Crystal, System, Method, Remark, Minimum N-Ti distance between adsorbate N and surface Ti [angstrom]
"Zr(NMe2)4 adsorbed on bare TiN(111), ending in Ti", "coverage 0.68 per nm², intact", rev-vdW-DF2, "at best metastable, as a reacted form is lower in r2SCAN+rVV10", 2.21